{"formula": "C_i near the SiO2/4H-SiC interface, polar (0001) and (000-1) faces", "case": "0.7 Å into the 4H-SiC from interface 2, the C face, (000-1), of 4H-SiC against SiO2, bonded to 1 C + 3 Si at charge +2, bonded to 1 C + 1 H + 2 Si at charge -2", "xc": "HSE06", "remark": "one site in one model; shallow levels aren't counted; the defect moves or rebonds away from this site; its depth differs with its charge", "stable charge with the Fermi level at the VBM of 4H-SiC [e]": 2, "stable charge with the Fermi level at the CBM of 4H-SiC [e]": -1}